DFT results

- Mo3Cu4Al4 (Cm), Ag substituting for Cu (site 4 of 4), 1 in 12: r2SCAN meta-GGA unit cell dimension a 9.094 Å, lattice constant b 3.670 Å, unit-cell parameter c 9.670 Å, doped-site bond distance d_avg, averaged over the 11 nearest neighbours 2.685 Å, ΔV_atom/V_atom 1.286 %
- Pd2Au5Zn intermetallic (Pbam), Ni_Au (site 3 of 3), 1 out of 20: r2SCAN meta-GGA unit cell dimension a 5.712 Å, lattice constant b 11.44 Å, unit-cell parameter c 3.958 Å, doped-site bond distance d_avg, averaged over the 12 nearest neighbours 2.792 Å, ΔV_atom/V_atom -1.312 %